First-principles data

[r2SCAN] AuMg₃Pd₂ [P4/mmm, tetragonal]: quadrupole coupling size (Au) = 15.1 MHz, highest NQR line (Au) = 7.55 MHz